Computed values

- cubic ZrBaO3 in Pm-3m, cubic, applied [001]–[110] shear of +1.5%: PET-OMAD-S (machine-learned potential) strain energy E_s 0.845 meV/atom, σ_shear 1.222 GPa
- rhombohedral ordered CdS0.4Se0.2Te0.4 in R3m, rhombohedral, -1% (0001) biaxial strain: DFT-PBEsol strain energy E_s 1.767 meV/atom, mean in-plane stress σ_∥ (positive = tensile) -0.821 GPa